Simulation summary

Within GGA-PBEsol, Co at the Σ9 (114)[1-10] symmetric tilt grain boundary in fcc Ir (substituting for Ir, 0.8 solute atoms per nm²) (remark: a lower structure may exist; the functionals differ on the solute's moment) is found to have a cobalt solute magnetic moment of 0.95 Bohr magnetons.